Task: estimate the r²SCAN result for CdCl (space group C2/m).
Answer: optical dielectric constant 4.75

Q: What does r²SCAN give for K$_5$Cs$_2$O$_2$I$_3$ (space group I4/mmm)?
A: The optical dielectric constant is 2.96.